| Crystal | Symmetry | Case | Method | Remark | Isotropic hyperfine coupling constant of ¹⁷⁷Hf [MHz] | ¹⁷⁷Hf anisotropic hyperfine parameter b (A∥ = a + 2b) [MHz] |
|---|---|---|---|---|---|---|
| monoclinic HfO2 | P21/c | Al on Hf's site next to Ta on Hf's site, charge +1, spin 1/2, about C1 symmetry, nucleus: Hf with 7 O at 2.03 to 2.31 Å, 2.31 Å from the atom with the most spin | r2SCAN on HSE06 geometries | a lower, rearranged state exists; the isotropic part lacks core polarization | -14.1 | -0.74 |